Calculated properties

When an O atom (bonded to 1 In, 1 Ga and 1 Zn; to 1 In, 1 Ga and 2 Zn without the defect; 2.65 Å from the defect) at interstitial H (charge +1; as a hydroxyl; nearest metals Zn at 2.5 Å, In at 2.6 Å, Zn at 2.6 Å, Ga at 2.7 Å and Zn at 2.9 Å) in low-density a-InGaZnO4 (ρ = 5.53 g/cm³) is calculated with r2SCAN (remark: not checked against measurements; a learned potential made the glass; the structure isn't a minimum in HSE06; includes a lasting rearrangement of the glass; without the cell's charged background, about 0.2 eV higher per unit of positive charge; with the core hole its sign may differ), the initial-state O 1s core-level shift (CLS) from the mean O binding energy in the defect-free film is -0.74 eV and the O 1s binding energy shift in the initial-state approximation, relative to the same atom without the defect is -0.30 eV.